1. bcc Mo Σ13 (510)[001] symmetric tilt grain boundary containing Al, one solute atom per 0.76 nm²: r²SCAN (remark: only its sign was checked against measurements) Rice-Wang ΔW_sep per solute, no solute migration to a better surface site after cleavage (< 0 embrittling) -0.92 eV, solute-induced change in work of separation, without solute migration to a more stable surface site -0.19 J/m^2
2. O impurity at a Σ19 [1-10](331) symmetric tilt GB in fcc Cu, one solute atom per 1.11 nm²: GGA-PBEsol (remark: only its sign in r2SCAN was checked against measurements) effect of solute on work of separation, per solute atom, Rice-Wang (positive = cohesion-enhancing, negative = embrittling), ground-state solute site on either fracture surface -1.18 eV
3. carbon at the (10-11)[1-210] symmetric tilt grain boundary in hcp ruthenium, one solute atom per 0.66 nm²: RPBE (remark: only its sign in r2SCAN was checked against measurements) effect of solute on work of separation, per solute atom, Rice-Wang (positive = cohesion-enhancing, negative = embrittling), ground-state solute site on either fracture surface -1.67 eV